SnS in Immm
functional: PBE
net magnetization: 0.00 Bohr magnetons per atom

AgNiF4 in P2/m
functional: r2SCAN+U
net magnetization: 0.17 Bohr magnetons per atom

ottemannite (Sn2S3) in Pnma
functional: r2SCAN
net magnetization: 0.00 Bohr magnetons per atom

CuK$_{2}$Se$_{4}$V in #70
functional: r2SCAN+rVV10
net magnetization: 0.00 Bohr magnetons per atom

BeCsF$_{3}$ in #62
functional: HSE06
net magnetization: 0.00 Bohr magnetons per atom

GeLi in #10
functional: r2SCAN
net magnetization: 0.00 Bohr magnetons per atom

F$_{4}$MnV in #65
functional: r2SCAN+rVV10
net magnetization: 0.33 Bohr magnetons per atom

CsCl-type YTl in Pm-3m
functional: r2SCAN
net magnetization: 0.00 Bohr magnetons per atom

Cr$_{3}$Cu$_{4}$FeO$_{8}$ in #166
functional: r2SCAN+U
net magnetization: 0.25 Bohr magnetons per atom

(NH4)2TcCl6 in Fm-3m
functional: r2SCAN+rVV10
net magnetization: 0.00 Bohr magnetons per atom

HfLiPd$_{2}$Sb$_{2}$ in #122
functional: PBE
net magnetization: 0.00 Bohr magnetons per atom

cesium hexachloropalladate(IV) in #139
functional: r2SCAN+rVV10
net magnetization: 0.00 Bohr magnetons per atom